Computed values

* BLaRh (No. 12): r²SCAN calculated density 8.16 g/cc, E_coh per atom 5.61 eV per atom, DOS at E_F 0.622 per eV per atom
* ZnCo3S8 (P63/mmc): r²SCAN calculated density 4.24 g/cc, E_compound − E_competing phases 159 meV atom⁻¹, E_coh per atom 3.62 eV per atom, DOS at E_F 0.27 per eV per atom